| Crystal | Case | Theory | Remark | Soft-mode frequency along the a axis [cm^-1] | Soft-mode frequency along the b axis [cm^-1] | Wavenumber of the soft transverse optical phonon polarised along c [cm^-1] | Fraction of the a-axis ionic permittivity due to the soft mode | Soft-mode fraction of the ionic dielectric constant along b | Relative contribution of the soft mode to the lattice dielectric constant along c |
|---|---|---|---|---|---|---|---|---|---|
| rutile polymorph of TiO2 | (001)-oriented I212121 film, biaxial misfit strain um = +0.5%, parent rutile cell axes ordered a ≤ b | DFT-PBEsol | the same calculation in r2SCAN+rVV10 missed its lab check; its symmetry isn't settled; r2SCAN+rVV10 missed a lab check of how strain shifts anatase's soft mode; undoped rutile TiO2 comes out much too soft | 92 | 92 | 82 | 0.13 | 0.13 | 0.94 |